Simulation summary

## Pd3Hg in I4/mmm
r²SCAN results
modulus of rigidity: 40 GPa
Young's modulus: 112 GPa

## Li₄MgPd₄Ga in Cmmm
r²SCAN results
bulk modulus: 45 GPa

## ordered Sr₀.₅Ca₂.₅GeSe₂S₂ in Cm
r2SCAN+rVV10 results
net spin moment: 0.0 μ_B/atom

## Zn₁₂Sn₅Si₇N₂₄ in P1
r2SCAN+rVV10 results
bulk modulus: 187 GPa

## Ti₃Al₇Si₂ in Immm
r²SCAN results
bulk modulus: 122 GPa

## LiZnAlSb₂ in P4̄m2, H interstitial
r2SCAN, against HSE06's band edges results
donor level below the CBM: 0.88 eV
acceptor ionisation energy (E_A − E_V): 0.37 eV
energy separation between the deepest defect level and the nearest band edge: 0.37 eV
E_f(H_i⁺, E_F = E_VBM): 1.33 eV

## NiW₄S₈ in P2₁/m
r²SCAN results
volume per atom: 18 Å³/atom

## Sr₅La₂Pd₁₇ in P3m1
r²SCAN results
heat of formation: -0.7 eV/atom

## ZnSn3O7 in P63
r²SCAN results
heat of formation: -1.7 eV/atom

## PrPtSn in P-62m, (20-21) surface
r²SCAN results
E_surf: 1.1 J/m2

## Co₁₇Ni₁₂ (110) surface in I4̄3m
r²SCAN results
E_surf: 2.2 J/m2

## Hf₂TiGe₂ (100) surface in P4/mbm
r²SCAN results
E_surf: 1.9 J/m2

## Ti₃HCl₅ in P31m
rev-vdW-DF2 results
ρ_calc: 3.12 g cm⁻³
E_hull (compound itself excluded from the hull): 141 meV atom⁻¹

## KLa₃GeTe₃ in I4₁32
HSE06 results
calculated minimum direct band gap: 0.59 eV
calculated band gap with SOC: 0.45 eV

## Nb₂Co₃Ge (101̄1) surface in P6₃/mmc
r²SCAN results
work function φ: 4.0 eV

## YAl₂ in I4₁/amd
r²SCAN results
modulus of rigidity: 22 GPa
Young's modulus: 60 GPa

## Zn₁₁SiTe₈Se₄ in P1
r2SCAN+rVV10 results
bulk modulus: 49 GPa

## Gd₄VO₄Se₃ in P2/m
r²SCAN results
volume per atom: 18 Å³/atom

## NaBa₃Cu₅Ag (001) surface in P2₁/m
r²SCAN results
work function φ: 2.1 eV

## Ca₂NiSi₃ in Fmmm
GGA-PBEsol results
heat of formation: -0.6 eV/atom

## VSbO₅ (201) surface in P2₁2₁2₁
r2SCAN+rVV10 results
electron affinity (semilocal DFT): 6.72 eV
ionization potential (semilocal DFT): 9.47 eV

## NiB in Pnma
revTPSS results
net spin moment: 0.0 μ_B/atom

## GeMo2O5 in C2/c
r2SCAN+U results
calculated minimum direct band gap: 3.27 eV
calculated band gap with SOC: 3.12 eV

## Sr₂Pt₂Al in Immm
r²SCAN results
ρ_calc: 8.23 g cm⁻³
E_hull (compound itself excluded from the hull): 28 meV atom⁻¹
cohesive energy E_c: 4.65 eV/atom
DOS(E_F): 0.38 per eV per atom